Calculated properties

the Zn-Zr-Sn compound ZnZr2Sn (I4/mmm) was studied in MACE-MPA-0 (machine-learned potential), where its bulk modulus equals 93 GPa.

Within PET-OMat-S (machine-learned potential), Y4Rh4Pb3Si (yttrium rhodium lead silicide) (I4mm) is found to have a volume of 22.5 Å³/atom.

Within v2-sregTM, the Ti-Mo-Ni compound Ti2MoNi (Fm-3m) is found to have a density of states within about 0.2 eV of the Fermi level of 0.523 states/eV per atom and a mean Fermi velocity of 3.422 10⁵ m/s.

Within r2SCAN, ZnSiN2 (I-42d) (P = 4.5 GPa) is found to have a mean lattice thermal conductivity at 300 K of 62.78 W/(m K), a lattice thermal conductivity across the c axis at 300 K of 61.48 W/(m K), a lattice thermal conductivity along the c axis at 300 K of 65.39 W/(m K) and a mean lattice thermal conductivity at 300 K with a single isotope of each element of 66.58 W/(m K).

Y2ScInN4 (yttrium scandium indium nitride) (I4/mmm) (P = 3 GPa) was studied in HSE06, where its calculated band gap equals 1.66 eV.

Within AM05, hexagonal close-packed Ti (-1.2% equibiaxial strain in (10-10)) (remark: without LO-TO splitting) is found to have a top optical phonon of 212 cm-1.

Within HSE06, BaP (barium phosphide) (Immm) is found to have a calculated band gap of 0.91 eV.

Within HSEsol, NbTi2AlB (niobium titanium aluminum boride) (P4/mmm) (remark: without LO-TO splitting) is found to have a top optical phonon of 765 cm-1.